DFT results

formula; symmetry; functional; E_f [eV atom⁻¹]
Al6GaP4As3; #160; SevenNet-l3i5 (machine-learned potential); -0.56